First-principles data

[HISS] C14 Be2W, Cr dopant on a W site (Cr_{W}), 1 of 12 replaced: DOS within ~0.4 eV of E_F = 0.158 states/eV per atom
[DFT (PBEsol)] ordered W0.8Mo0.2S1.2Te0.8, Cl dopant on a S site (Cl_{S}) (site 2 of 6) in a sheet, 1 of 18 replaced (remark: doubtful): net spin magnetic moment per cell = 1 Bohr magnetons, maximum local spin moment = 0.187 Bohr magnetons
[HSE06 hybrid DFT] KMnCO3F (P-6c2) (remark: not the ground state): calculated largest energy gap near the Fermi level = 4.468 eV, calculated E_LUMO − E_HOMO = 4.468 eV, maximum local spin moment = 4.417 Bohr magnetons
[HSE06 hybrid DFT] KCrSeTe (R3m), neutral H interstitial (H_{i}), calculated in a cell of 28 atoms: calculated largest energy gap near the Fermi level = 1.004 eV, calculated E_LUMO − E_HOMO = 1.004 eV, net spin magnetic moment per cell = 20 Bohr magnetons, maximum local spin moment = 3.316 Bohr magnetons
[r2SCAN meta-GGA] MgCdZnO3 (P6_3mc), neutral Zn-on-Mg antisite defect (Zn_{Mg}), calculated in a cell of 48 atoms: mean radial displacement of the defect's first coordination shell (positive outward) = 0.009 Å, greatest distance moved by any host atom = 0.012 Å
[PET-OMAD-S (machine-learned potential)] TiNbMo (P3m1): heat of formation = -0.09 eV/atom
[N12] InGa2Al4P7 (Imm2), neutral vacant Ga site (Va_{Ga}) (site 1 of 2), pure-element reservoirs, 28-atom supercell (remark: doubtful: it includes the strain energy of another functional's geometry): defect formation enthalpy ΔH_f = 3.66 eV
[vdW-DF-C09] V3Ru5 (Pbam), (100) facet, 13.0-Å-thick slab: DOS within ~0.2 eV of E_F = 0.708 states/eV per atom
[DFT (PBEsol)] NaAgGaAlO4 (I-4) (remark: doubtful): directionally averaged hole effective mass (harmonic mean) = 2.426 m0
[r2SCAN+rVV10] Sn8TeS7 (Cm): theoretical density = 5.208 g/cc, mean nearest-neighbor separation = 2.650 Å, a = 9.151 Å, b = 8.027 Å, lattice parameter c = 11.30 Å, angle β between the conventional lattice vectors a and c = 90.13 °
[RPA@r2SCAN] VCr5Pd2 (P-4m2) (remark: doubtful: it includes the strain energy of another functional's geometry): heat of formation = 0.11 eV/atom
[vdW-DF-C09] La8Ir3PdAu4 (R-3m), neutral vacant Ir site (Va_{Ir}), pure-element reservoirs, 32-atom supercell (remark: doubtful: it includes the strain energy of another functional's geometry): defect formation enthalpy ΔH_f = 1.71 eV
[DFT-LDA] 4Hb-TaSe2 (P6_3/mmc): DOS within ~0.4 eV of E_F = 0.522 states/eV per atom
[rVV10] ordered In0.125Ga0.5Al0.375Se (P3m1), Si dopant on an Al site (Si_{Al}) (site 1 of 3), 1 of 12 replaced (remark: doubtful: the moment doesn't fit the electron count, so bands are partly filled on this k-mesh): net spin magnetic moment per cell = 0.733 Bohr magnetons, maximum local spin moment = 0.150 Bohr magnetons
[PBEsol+DMFT] B2 TiRu: largest persistent d-electron local moment in the paramagnet = 0.062 Bohr magnetons, largest instantaneous d-shell moment m_inst = 1.557 Bohr magnetons
[r2SCAN meta-GGA] Pt3In (P6_3/mmc), (0001) facet, 11.5-Å-thick slab: surface energy γ = 1.43 J/m^2